tetragonal LuTi₂S₄I (P4/mmm) by SevenNet-l3i5 (machine-learned potential) => shear modulus (Hill average) 20.91 GPa, Young's modulus (Hill average) 55.86 GPa, elastic constant C11 146.6 GPa, elastic constant C12 59.13 GPa, elastic constant C13 25.51 GPa, elastic constant C33 60.60 GPa